{"compound": "uncovered In0.5Ga0.5As (110) crystal face", "system": "etch step *GaCl2 + HCl(g) → *GaCl2-Cl + H (on 1 As), where Cl is shared with Ga (HCl splitting its H-Cl bond; once the site has reacted with 2 HCl), computational cell spanning 1.46 nm² in the surface plane", "method": "r²SCAN+rVV10", "remark": "the alloy is an ordered stand-in; the molecule first splits at other atoms; the reference surface relaxed to a lower form; the saddle covers only a later part of the step; the site starts with other ligands than the equation's; so low a frequency is only rough", "TS imaginary frequency (lower bound) [cm^-1]": 77}
{"compound": "hydroxylated α-Al2O3 (0001) with a bridging OH density of 15.3 nm⁻²", "system": "reaction O-H* + Sn(iPr)(NMe2)3 → O-Sn(iPr)(NMe2)2* + HNMe2 (first ligand exchange), calculated in a cell of 1.37 square nanometers", "method": "r²SCAN+rVV10", "remark": "the saddle may be that of another motion; so low a frequency is only rough", "TS imaginary frequency (lower bound) [cm^-1]": 39}
{"compound": "Ge(110), with one H on each top Ge atom", "system": "etch step (*Ge)(*GeH)GeF2 → the surface without it + GeF2(g) (GeF2 leaving; once the site has reacted with 1 HF), 1.36 nm² cell", "method": "r²SCAN+rVV10", "remark": "so low a frequency is only rough", "TS imaginary frequency (lower bound) [cm^-1]": 147}
{"compound": "hydroxylated monoclinic HfO2(-111), with 2.3 terminal OH and 2.3 bridging OH per nm²", "system": "reaction O-H* + Si3H8 → O-SiH2(SiH3)* + SiH4 (first ligand exchange), 1.31 nm² cell", "method": "r²SCAN+rVV10", "remark": "so low a frequency is only rough", "TS imaginary frequency (lower bound) [cm^-1]": 114}